Simulation summary

formula & space group & system & functional & remark & result & experiment \\
\hline
Ag3Hf2F14 & P-1 & - & r²SCAN & - & phonon contribution to the Helmholtz free energy (T = 50 K) 46 meV per atom; phonon contribution to the Helmholtz free energy (T = 100 K) 42 meV per atom; phonon contribution to the Helmholtz free energy (T = 200 K) 26 meV per atom; phonon contribution to the Helmholtz free energy (T = 298 K) 1 meV per atom; phonon contribution to the Helmholtz free energy (T = 600 K) -116 meV per atom; phonon contribution to the Helmholtz free energy (T = 1000 K) -329 meV per atom & - \\
LaRuSi & P4/nmm & - & r²SCAN & - & intrinsic resistivity at 300 K 54.0 uOhm cm & - \\
Y4Mg3In & R-3m, rhombohedral & - & r²SCAN & - & phonon cutoff energy 28 meV & - \\
BaNd2In2O7 & P42/mnm & at 300 K & r²SCAN & - & phonon thermal conductivity in the a direction inside one 100 nm grain 2.4 W m-1 K-1; grain-interior phonon thermal conductivity parallel to b at 100 nm grain size 2.4 W m-1 K-1; κL along c in a single 100 nm grain 1.7 W m-1 K-1 & - \\
Ca4In2N & I4_1/amd, tetragonal & - & r²SCAN & - & temperature coefficient of resistivity at 300 K 0.35 % per K; resistivity ρ at T = 77 K 7.8 uOhm cm; resistivity of a 8 nm nanowire along the most favorable of the three axes at 300 K 46 uOhm cm; current-weighted average electron MFP ⟨ℓ⟩ at 300 K 11 nm; transport relaxation time τtr (Drude model, 300 K) 18 fs; electronic part of the thermal conductivity at 300 K derived from the electrical resistivity via the W–F law 18 W m-1 K-1 & - \\
Sn(SeO3)2 & Pa-3, cubic & - & r²SCAN & - & convex hull distance ΔE_hull 0.0 meV per atom; atomization energy per atom 3.96 eV atom⁻¹; crystal density 4.45 g/cc; formation energy per atom including spin-orbit coupling -1.134 eV atom⁻¹ & density = 4.534 g/cm³ (α, cubic, single crystal, calculated from X-ray cell) \\
K2Ca3Si3O10 & C2/c, monoclinic & - & r²SCAN & without LO-TO splitting & top zone-centre optical mode 1078 1/cm & - \\
brownmillerite Ca2Al2O5 & - & - & r²SCAN & - & dω_max/dP 6.0 cm-1/GPa; Grüneisen parameter of the highest-frequency mode 1.13; lowest mode Grüneisen parameter γi, excluding modes below 50 cm-1 0.46; elastic bulk modulus 155 GPa & - \\
CuScTe2 & C2/m, monoclinic & - & r2SCAN + SOC & The undoped crystal's own electrons and holes change the coefficient by 10 μV/K or more up to 10¹⁸ per cm³ at 300 K, up to 10¹⁹ at 600 K and up to 10²⁰ at 900 K, and the second set's often at heavier doping and lower temperature too. Those values hang on the gap, and on giving electrons and holes the same relaxation time. r2SCAN usually makes a gap too narrow. HSE06 gives these bands a gap of 0.48 eV & intrinsic charge-carrier density (ni, 300 K) 1.6e+18 cm⁻³; intrinsic charge-carrier density (ni, 600 K) 1.6e+19 cm⁻³; intrinsic charge-carrier density (ni, 900 K) 4.8e+19 cm⁻³ & - \\
W2Se3S & P-6m2, hexagonal & - & r²SCAN & - & refractive index n⊥ for polarisation normal to c 3.774; refractive index nc (E ∥ c) 2.475 & - \\
Zr2Ni2GaBi & I-42d & electrons & HSE06 + SOC & - & absolute Seebeck coefficient S(T = 300 K) at doping level N = 1e+18 cm⁻³ -498 uV/K; absolute Seebeck coefficient S(T = 300 K) at doping level N = 1e+19 cm⁻³ -307 uV/K; absolute Seebeck coefficient S(T = 300 K) at doping level N = 1e+20 cm⁻³ -149 uV/K; absolute Seebeck coefficient S(T = 300 K) at doping level N = 1e+21 cm⁻³ -38 uV/K & - \\
BaBiF6 & P4_2/mcm, tetragonal & - & HSE06 & - & ε∞ 2.49; refraction index 1.58; birefringence 0.030; normal-incidence reflectivity from ε∞ 0.050; αel 11.4 Å³ per formula unit & - \\
Ca2MoO5 & C2, monoclinic & - & r²SCAN & signs depend on the cell's orientation & Pockels coefficient r61 2.04 pm/V; Pockels coefficient r32 1.04 pm/V; Pockels coefficient r43 0.98 pm/V; Pockels coefficient r22 0.70 pm/V; Pockels coefficient r12 0.30 pm/V; Pockels coefficient r52 -0.24 pm/V & - \\
AgGaSeS & Cc, monoclinic & free holes & HSE06 + SOC & - & absolute Seebeck coefficient S(T = 600 K) at doping level N = 1e+18 cm⁻³ 617 uV/K; absolute Seebeck coefficient S(T = 600 K) at doping level N = 1e+19 cm⁻³ 421 uV/K; absolute Seebeck coefficient S(T = 600 K) at doping level N = 1e+20 cm⁻³ 244 uV/K; absolute Seebeck coefficient S(T = 600 K) at doping level N = 1e+21 cm⁻³ 123 uV/K & - \\
Sr2ZnIrO6 & I4/m, tetragonal & - & r²SCAN & - & mean on-site force constant Φii of Sr 94 N/m; mean on-site force constant Φii of Zn 133 N/m; mean on-site force constant Φii of Ir 728 N/m; mean on-site force constant Φii of O 180 N/m & - \\
Lu15ScO24 & C2, monoclinic & - & r²SCAN & signs depend on the cell's orientation & SHG coefficient d22 -0.29 pm/V; SHG coefficient d23 0.21 pm/V; SHG coefficient d16 -0.09 pm/V; SHG coefficient d14 0.05 pm/V & - \\
cubic ZnIn2S4 & - & - & r²SCAN & - & S rms displacement ⟨u²⟩^(1/2) per Cartesian component at 0 K 5.0 pm; S rms displacement ⟨u²⟩^(1/2) per Cartesian component at 300 K 9.0 pm; Zn rms displacement ⟨u²⟩^(1/2) per Cartesian component at 0 K 4.8 pm; Zn rms displacement ⟨u²⟩^(1/2) per Cartesian component at 300 K 10.5 pm; In rms displacement ⟨u²⟩^(1/2) per Cartesian component at 0 K 4.1 pm; In rms displacement ⟨u²⟩^(1/2) per Cartesian component at 300 K 10.2 pm & - \\
TiGeO4 & Cmmm, orthorhombic & T = 300 K & r²SCAN & - & median phonon MFP for thermal transport 23 nm; median speed of heat-carrying phonons 4.6 km/s; median heat-carrier lifetime 4.7 ps & - \\
C2H5N3OS & P2_1/c, monoclinic & - & r2SCAN+rVV10 & - & 1D u_rms(C) at 298 K 0.150 Å; 1D u_rms(H) at 298 K 0.218 Å; 1D u_rms(O) at 298 K 0.188 Å; 1D u_rms(N) at 298 K 0.166 Å; 1D u_rms(S) at 298 K 0.170 Å & - \\
Sr6Bi2O11 & P1, triclinic & - & r²SCAN & - & strongest IR peak position 281 1/cm; maximum IR mode intensity 1595 km/mol; total infrared absorption intensity 11129 km/mol; highest LO frequency of the IR-active modes 641 1/cm & - \\
Na3NiH5 & Cmcm, orthorhombic & - & r²SCAN & - & 1D u_rms(Na) at 0 K 0.073 Å; 1D u_rms(Ni) at 0 K 0.048 Å; 1D u_rms(H) at 0 K 0.171 Å & - \\
SrMgGe & Pnma, orthorhombic & - & r2SCAN + SOC & The undoped crystal's own electrons and holes change the coefficient by 10 μV/K or more up to 10¹⁹ per cm³ at 600 K and up to 10²⁰ at 900 K, and the second set's often at heavier doping and lower temperature too. Those values, of which some even have their sign reversed, hang on the gap, and on giving electrons and holes the same relaxation time. r2SCAN usually makes a gap too narrow. HSE06 gives these bands a gap of 0.35 eV & intrinsic S at 300 K -188 uV/K; intrinsic S at 600 K -94 uV/K; intrinsic S at 900 K -57 uV/K & - \\
PbFCl-type ZrOS & - & - & HSE06 + SOC & - & intrinsic a-axis conductivity normalised by the relaxation time τ at 900 K 0.00026 ×10¹⁸ per Ω m s; c-axis electrical conductivity per relaxation time σ/τ of the undoped material at 900 K 0.00011 ×10¹⁸ per Ω m s & - \\
CdGa2SnAs4 & I-42m, tetragonal & - & HSE06 + SOC & - & intrinsic S at 300 K -759 uV/K; intrinsic S at 600 K -384 uV/K; intrinsic S at 900 K -247 uV/K & - \\
orthorhombic Ca2Si & - & electron carriers & r2SCAN + SOC & The undoped crystal's own electrons and holes change the coefficient by 10 μV/K or more up to 10¹⁸ per cm³ at 600 K and up to 10¹⁹ at 900 K, and the second set's often at heavier doping and lower temperature too. Those values hang on the gap, and on giving electrons and holes the same relaxation time. r2SCAN usually makes a gap too narrow. HSE06 gives these bands a gap of 0.71 eV & absolute Seebeck coefficient S(T = 600 K) at doping level N = 1e+18 cm⁻³ -461 uV/K; absolute Seebeck coefficient S(T = 600 K) at doping level N = 1e+19 cm⁻³ -299 uV/K; absolute Seebeck coefficient S(T = 600 K) at doping level N = 1e+20 cm⁻³ -156 uV/K; absolute Seebeck coefficient S(T = 600 K) at doping level N = 1e+21 cm⁻³ -74 uV/K & - \\
La3AlS6 & Cmc2_1, orthorhombic & - & r2SCAN+rVV10 and r2SCAN & signs depend on the cell's orientation & piezoelectric modulus e15 0.07 C m⁻²; piezoelectric modulus e24 -0.03 C m⁻²; piezoelectric modulus e31 -0.06 C m⁻²; piezoelectric modulus e32 -0.17 C m⁻²; piezoelectric modulus e33 -0.07 C m⁻² & - \\
K2Se2 & P-62m, hexagonal & - & r2SCAN and r2SCAN+rVV10 & - & static dielectric constant κ 5.5 & - \\
MnP2S6 & C2, monoclinic & - & r2SCAN+rVV10 and HSE06 & signs depend on the cell's orientation & piezoelectric modulus e34 0.01 C m⁻²; piezoelectric modulus e36 0.01 C m⁻² & - \\
Zn3ScAlO6 & R3m, rhombohedral & T = 300 K & r²SCAN & - & κph 22 W m-1 K-1; lattice contribution to thermal conductivity in the isotopically pure limit 23 W m-1 K-1; phonon thermal conductivity κph in grains of size 100 nm 12 W m-1 K-1; thermal diffusivity due to phonons 7.8 mm²/s; CV/V 2.80 MJ/(m³ K); anharmonic phonon line width in % of frequency (heat-capacity-weighted average) 1.1 & - \\
RbNdTe4 & P4/nbm & at 300 K & r2SCAN+rVV10 & - & κph 1.3 W m-1 K-1; lattice contribution to thermal conductivity in the isotopically pure limit 1.3 W m-1 K-1; phonon thermal conductivity κph in grains of size 100 nm 0.97 W m-1 K-1; thermal diffusivity due to phonons 1.1 mm²/s; CV/V 1.12 MJ/(m³ K); anharmonic phonon line width in % of frequency (heat-capacity-weighted average) 2.4 & - \\
PrP3O9 & C222_1, orthorhombic & - & r²SCAN & - & powder SHG coefficient 0.34 pm/V; d_max for E(2ω) ∥ E(ω) 0.46 pm/V; Miller's delta 0.076 pm/V & - \\
Cu2GaAlSe2S2 & C2, monoclinic & T = 300 K & r²SCAN & - & phonon thermal conductivity in the a direction inside one 100 nm grain 2.6 W m-1 K-1; grain-interior phonon thermal conductivity parallel to b at 100 nm grain size 2.4 W m-1 K-1; κL along c in a single 100 nm grain 2.8 W m-1 K-1 & - \\